| formula | space group | theory | remark | bulk over shear modulus | longitudinal sound speed [km/s] | transverse sound speed [km/s] | mean sound speed [km/s] | Debye temperature [K] | minimum lattice thermal conductivity [W/(m K)] |
|---|---|---|---|---|---|---|---|---|---|
| AgMg2WO6 | P1 | r²SCAN | - | 2.41 | 5.65 | 2.92 | 3.27 | 433 | 1.3 |
| As2CoMo | P63/mmc | r²SCAN | metallic, and in good metals electrons carry most of the heat | 1.64 | 6.04 | 3.51 | 3.89 | 471 | 1.2 |